Calculated properties

Q: What does DFT-r2SCAN give for Ba2TiRuO6 [Fm-3m] (remark: doubtful: two programs disagree under PBEsol)?
A: The DOS within ~0.4 eV of E_F is 0.222 states/eV per atom and the maximum local spin moment is 1.248 μ_B.

Q: What does DFT-HSE06 give for neutral V_Ga (site 2 of 4) in Ga4N3P [R3m] (32-atom supercell)?
A: The DOS within ~0.4 eV of E_F is 0.175 states/eV per atom.

Q: What does MACE-MPA-0 (machine-learned potential) give for Mo_W (site 1 of 2) in W2VSnS8 [Cm] (on 1 of 4 sublattice sites) (remark: doubtful: it includes the strain energy of another functional's geometry)?
A: The substitution energy E_sub is -0.13 eV.

Q: What does DFT-r2SCAN give for Hf_Nb in ZrNbV2Ge2 [P4mm] (on 1 of 4 sublattice sites)?
A: The unit-cell parameter a is 3.659 Å, the unit-cell parameter c is 7.254 Å, the mean dopant–neighbour distance over the 5 closest atoms is 2.744 Å and the change in cell volume per atom is 0.802 %.

Q: What does r²SCAN+SOC give for the HfTiSi (010) surface [Pnma] (film thickness 5.5 Å)?
A: The DOS within ~0.2 eV of E_F is 0.955 states/eV per atom.

Q: What does DFT-HSE06 give for neutral V_Cs in CsNiC2N2Cl [I4/mmm] (28-atom supercell) (remark: doubtful: the run may have ended in a false, metastable or unconverged electronic or spin state)?
A: The theoretical largest eigenvalue gap in the neighborhood of the Fermi level is 2.230 eV.

Q: What does DFT-PBEsol give for Pt2Ni3Sn4 [P3m1]?
A: The DOS within ~0.2 eV of E_F is 0.447 states/eV per atom.

Q: What does PET-OMAD-S (machine-learned potential) give for MgPdGa [P-62m]?
A: The lowest optical phonon frequency at Γ (imaginary shown as negative) is 98.27 cm^-1.

Task: estimate the DFT-r2SCAN result for the (10-10) surface of YAlSi [P-62m] (18.1 Å film).
Answer: work function φ 3.07 eV

Q: What does DFT-PBEsol give for the Sr2Au3Al6 (10-10) surface [P-62m] (film thickness 20.6 Å)?
A: The γ_surf is 1.06 J/m2.

Q: What does DFT-HSE06 give for the (10-10) surface of Sc3Pd2In3 [P-62m] (12.8 Å film)?
A: The theoretical E_gap is 0.00 eV.

Q: What does DFT-HSE06 give for Au2AgIn2 [Pmmn]?
A: The theoretical E_gap is 0.00 eV.

Task: estimate the DFT-r2SCAN result for Sn_Al (site 2 of 3) in MoAl5 [P6_322] (on 1 of 30 sublattice sites).
Answer: DOS within ~0.4 eV of E_F 0.190 states/eV per atom

Task: estimate the DFT-r2SCAN result for a neutral Zr vacancy in HfZrAsP [R3m] (28-atom cell).
Answer: DOS within ~0.4 eV of E_F 0.307 states/eV per atom

Q: What does DFT-PBEsol give for Ni substituting for Zn in Sr3ZnN [R-3m] (1 in 7)?
A: The DOS within ~0.4 eV of E_F is 0.728 states/eV per atom.

Q: What does TM give for neutral C_i in MgY3Sc3Se8 [R-3m] (30-atom supercell)?
A: The DOS within ~0.4 eV of E_F is 0.296 states/eV per atom.

Task: estimate the DFT-r2SCAN result for the Cu2Ge3O8 (100) surface [C2/m] (film thickness 9.6 Å) (remark: not the ground state).
Answer: conduction band minimum below the vacuum level 5.95 eV

Q: What does PET-OMat-S (machine-learned potential) give for neutral As_Zn in CaZnAsH [R-3m] (56-atom host supercell, chemical potentials taken from the elemental phases)?
A: The E_f is 1.99 eV.

Q: What does r²SCAN+rVV10 give for Ga_Co (site 1 of 2) in Co3Se4O10Cl2 [C2/m] (on 1 of 6 sublattice sites)?
A: The net magnetic moment of the simulation cell (spin only) is 14 μ_B and the maximum local spin moment is 2.589 μ_B.

Q: What does DFT-PBEsol give for neutral V_Mn in ZrMnZn4 [F-43m] (24-atom host supercell, chemical potentials taken from the elemental phases)?
A: The E_f is 1.76 eV.

Task: estimate the DFT-HSE06 result for N substituting for O (3-fold site) in a sheet of MnTeMoO6 (1 in 24) (remark: not the ground state).
Answer: theoretical HOMO-LUMO gap 1.273 eV, net magnetic moment of the simulation cell (spin only) 19 μ_B and maximum local spin moment 4.352 μ_B

Q: What does DFT-PBEsol give for Zn_In (site 5 of 5) in ordered In2.5Al0.5N2P [P3m1] (doped with 20% zinc)?
A: The DOS within ~0.4 eV of E_F is 0.143 states/eV per atom.

Q: What does DFT-PBEsol give for the Pd5In2Ge (100) surface [Pbam] (film thickness 11.2 Å)?
A: The work function φ is 4.48 eV.

Task: estimate the LC-ωPBE result for a neutral O vacancy in Ba2LaRuO6 [R-3] (30-atom cell) (remark: not the ground state; doubtful).
Answer: theoretical largest eigenvalue gap in the neighborhood of the Fermi level 5.639 eV